Computed values

- CaNi₅Zn₇ in Imm2: r2SCAN width of hyperbolic range 0.00 eV, mean interband ε2 from 800 to 2500 nm 43
- Ag₄ZnGa in Pmm2: r2SCAN width of hyperbolic range 0.00 eV, mean interband ε2 from 800 to 2500 nm 35
- Ag₂ZnAl₃ in P6₃/mmc: r2SCAN width of hyperbolic range 0.00 eV, mean interband ε2 from 800 to 2500 nm 84
- La₃Rh₂Ga₃ in C2/m: r2SCAN width of hyperbolic range 0.00 eV, mean interband ε2 from 800 to 2500 nm 38
- Li3Ir2Ga3 in R3m: r2SCAN width of hyperbolic range 0.00 eV, mean interband ε2 from 800 to 2500 nm 43
- LaAu₂Zn₆ in P4/mmm: r2SCAN width of hyperbolic range 0.00 eV, mean interband ε2 from 800 to 2500 nm 35
- Mg₃Pd₂Ga₇ in R3̄m: r2SCAN width of hyperbolic range 0.00 eV, mean interband ε2 from 800 to 2500 nm 66
- SrIrZn in Imma: r2SCAN width of hyperbolic range 0.00 eV, mean interband ε2 from 800 to 2500 nm 38
- BaCa₂Cu in Cmcm: r2SCAN width of hyperbolic range 0.00 eV, mean interband ε2 from 800 to 2500 nm 33
- Mg₃Ag₂Zn₉ in Immm: r2SCAN width of hyperbolic range 0.00 eV, mean interband ε2 from 800 to 2500 nm 62
- LaAu₇Zn₅ in Imm2: r2SCAN width of hyperbolic range 0.00 eV, mean interband ε2 from 800 to 2500 nm 62
- Cu2AuGe4 in C2/m: r2SCAN width of hyperbolic range 0.00 eV, mean interband ε2 from 800 to 2500 nm 47
- K2NiF4-type Ba₂RuO₄: r2SCAN width of hyperbolic range 0.89 eV, mean interband ε2 from 800 to 2500 nm 0.03
- MgIr in Cmmm: r2SCAN width of hyperbolic range 0.00 eV, mean interband ε2 from 800 to 2500 nm 37
- Ca₃Zn₂In₉ in Immm: r2SCAN width of hyperbolic range 0.00 eV, mean interband ε2 from 800 to 2500 nm 49
- Ca₂InAl in Amm2: r2SCAN width of hyperbolic range 0.61 eV, mean interband ε2 from 800 to 2500 nm 18
- LaAlSn in P6̄m2: r2SCAN width of hyperbolic range 0.00 eV, mean interband ε2 from 800 to 2500 nm 43
- SrAu₂Zn₂In in P3̄m1: r2SCAN width of hyperbolic range 0.34 eV, mean interband ε2 from 800 to 2500 nm 22
- Cu₈Ge₃ in C2/m: r2SCAN width of hyperbolic range 0.00 eV, mean interband ε2 from 800 to 2500 nm 53
- SrIrSi in Cmce: r2SCAN width of hyperbolic range 0.05 eV, mean interband ε2 from 800 to 2500 nm 22
- TaCuAu in P6̄m2: r2SCAN width of hyperbolic range 0.14 eV, mean interband ε2 from 800 to 2500 nm 19
- Ni₉Al₂Sn in P4/mmm: r2SCAN width of hyperbolic range 0.00 eV, mean interband ε2 from 800 to 2500 nm 56
- BaAuIn₂Sn in Imm2: r2SCAN width of hyperbolic range 0.00 eV, mean interband ε2 from 800 to 2500 nm 34
- Ni₉IrGa₂ in P4/mmm: r2SCAN width of hyperbolic range 0.00 eV, mean interband ε2 from 800 to 2500 nm 57
- Sc₄MgAu₅ in P4/mmm: r2SCAN width of hyperbolic range 0.00 eV, mean interband ε2 from 800 to 2500 nm 24
- La4Zn in I4/mmm: r2SCAN width of hyperbolic range 0.00 eV, mean interband ε2 from 800 to 2500 nm 38
- La₃Pt₄Al₂ in C2/m: r2SCAN width of hyperbolic range 0.00 eV, mean interband ε2 from 800 to 2500 nm 37
- Ta2Co3P in P63/mmc: r2SCAN width of hyperbolic range 0.00 eV, mean interband ε2 from 800 to 2500 nm 50
- HfAgZn in P-6m2: r2SCAN width of hyperbolic range 0.00 eV, mean interband ε2 from 800 to 2500 nm 32
- Sc₂RuAg₃ in P4/mmm: r2SCAN width of hyperbolic range 0.00 eV, mean interband ε2 from 800 to 2500 nm 38
- HoNi₂Si₂ in I4/mmm: r2SCAN width of hyperbolic range 0.00 eV, mean interband ε2 from 800 to 2500 nm 28
- Mg₈Ag₂In in C2/m: r2SCAN width of hyperbolic range 0.00 eV, mean interband ε2 from 800 to 2500 nm 62